DFT results

Task: estimate the RPBE at r²SCAN's lattice result for the Cl_C–Sc_Si center in 4H-silicon carbide (4H polytype, charge -1, C1 symmetry, atom: the defect's Cl, with 3 Si and 1 Sc as neighbours).
Answer: Einstein frequency along the stiffest axis (all other atoms fixed) 348 cm⁻¹